Computed values

When TmTcF7 (P21) is calculated with DFT-r2SCAN (remark: 4f levels left out), the energy above the hull (EAH) is 0.0 meV/atom, the ρ_calc is 5.26 g/cm3 and the net non-4f magnetic moment is 0.00 μB per formula unit.

When Ag5MgCa2 (No. 139) is calculated with DFT-r2SCAN, the second-order elastic constant C11 is 105 GPa, the second-order elastic constant C12 is 17.1 GPa, the second-order elastic constant C13 is 44.7 GPa, the second-order elastic constant C33 is 84.1 GPa, the second-order elastic constant C44 is 33.1 GPa and the second-order elastic constant C66 is 6.4 GPa.

We ran DFT-r2SCAN on InTl2LiF6 (No. 225) and found that its number of 5p electrons per indium atom in filled states is 0.6, its occupied In 5p band center relative to the valence band maximum is -4.01 eV, its number of 2p electrons per fluorine atom in filled states is 5.6 and its occupied F 2p band center relative to the valence band maximum is -2.65 eV.

We ran DFT-r2SCAN on YGdS3 (No. 62) and found that its first-neighbor distance r(Y–S) is 2.73 Å and its first-neighbor distance r(Gd–S) is 2.76 Å.